monoclinic hafnium dioxide (space group P21/c), N replacing O (N_O), charge -1, on the O site with 4 Hf at 2.14 to 2.25 Å by r2SCAN => avg. Bader charge (2 Hf sites, 2.1 Å from defect center) 2.60 e, avg. Bader charge (2 Hf sites, 2.2 Å from defect center) 2.61 e, Bader charge on a single O atom at 2.6 Å from the defect centre, the lower of 2 distinct values there -1.35 e, partial charge q from Bader analysis of one O atom 2.6 Å away from the defect center, the higher in signed value of 2 types there -1.29 e, avg. Bader charge (2 O sites, 2.7 Å from defect center) -1.35 e, Bader charge of one O atom 2.8 Å from the defect center -1.35 e